crystal & space group & theory & result \\
\hline
trigonal NaMnMoF6 & P-31c & r2SCAN+U & closest Mo–F contact distance 2.07 angstrom; closest Mn–F contact distance 2.13 angstrom; closest Na–F contact distance 2.33 angstrom \\
trigonal Sr2Pd3CuSi2 & P3m1 & DFT (r2SCAN) & ρλ product along the least favorable axis 137 ×10⁻¹⁶ Ω m² \\